NbB2 in R-3m | r2SCAN | volume: 10 Å³ per atom
RbTi3O5N in Immm | r2SCAN+rVV10 | shear modulus: 38 GPa | Young's modulus: 98 GPa
Pb2Fe3O8 in C2/m | r2SCAN | largest atomic moment: 3.74 μB | size of the spin polarisation at Fermi level: 56 %
CuMnNaTe2 in #156 | r2SCAN | volume: 25 Å³ per atom
BrHS in #4 | r2SCAN+D4 | density: 3.01 g/cm³ | energy above competing phases: 132 meV/atom
Ar2F6InY in #225 | HSE06 | volume: 16 Å³ per atom
germanane (GeH) in #164 | r2SCAN+rVV10 | volume: 17 Å³ per atom
CuMg2O3 in #15 | r2SCAN (remark: the magnetic order is undecided) | largest atomic moment: 0.66 μB | magnetisation: 0.00 T | lead of parallel spins over the best other order: 0.0 meV per magnetic atom